First-principles data

Formula & System & Method & Remark & Result \\
\hline
amorphous InGaZnO$_4$ generated with a cooling rate of 3 K/ps & In atom (bonded to 5 O; 3.92 Å from the defect) at an O vacancy holding one H (charge +1; as H on metal; the missing O was bonded to 2 In and 1 Zn; nearest metals Zn at 1.8 Å, In at 2.1 Å, In at 2.1 Å, Ga at 3.3 Å and Zn at 3.5 Å) & r2SCAN & such values missed their lab check, which had only other elements; a learned potential made the glass & ¹¹⁵In quadrupolar coupling constant C_Q 104 MHz; asymmetry parameter η of the electric field gradient tensor 0.27 \\
In-Ga-Zn oxide (amorphous, 2:1:1 metal atomic ratio) & In atom (bonded to 5 O; to 6 O without the defect; 2.34 Å from the defect) at an O vacancy holding one H (charge +1; as H on metal; the missing O was bonded to 2 In and 2 Zn; nearest metals Zn at 1.8 Å, Zn at 2.0 Å, In at 2.3 Å, In at 2.6 Å and Ga at 3.4 Å) & LAK on r²SCAN geometries & such values missed their lab check, which had only other elements; a learned potential made the glass & ¹¹⁵In quadrupolar coupling constant C_Q 316 MHz \\